First-principles data

Within MACE-MPA-0 (machine-learned potential), As substituting for S in Rb2Cu2STe [Amm2] (1 in 6) is found to have a substitution energy of 1.67 eV.
Within PET-OMat-S (machine-learned potential), cadmium substituting for indium in Ga<sub>3</sub>In [P4mm] (1 in every 8 substituted) is found to have a substitution energy of -0.10 eV.
Within PET-MAD-S 1.6 (machine-learned potential), bromine substituting for sulfur (site 2 of 2) in Y<sub>6</sub>As<sub>2</sub>PS<sub>3</sub> [P-1] (1 in every 9 substituted) is found to have a substitution energy of 1.89 eV.
Zr substituting for Ti (5-fold site) in Ti2Ge [P4/nmm] (1 in 16) was studied in AM05 (remark: doubtful: it includes the strain energy of another functional's geometry), where its substitution energy equals -0.32 eV.
Tantalum substituting for niobium in Nb<sub>4</sub>Sr<sub>3</sub>O<sub>12</sub> [Im-3] (1 in every 8 substituted) was studied in DFT (PBEsol), where its substitution energy equals -0.48 eV.
Arsenic substituting for gold in blue gold (In<sub>2</sub>Au) (1 in every 8 substituted) was studied in r2SCAN+D3(BJ)-ATM (remark: doubtful), where its substitution energy equals 1.06 eV.
Mn substituting for Ag in AgAlSiSe4 [I-4] (1 in 5) was studied in PET-OMat-S (machine-learned potential), where its substitution energy equals 0.17 eV.
Within PET-OMat-S (machine-learned potential), Ca substituting for Mg in MgLa2Cu4Si3 [P-4m2] (1 in 4) is found to have a substitution energy of 0.66 eV.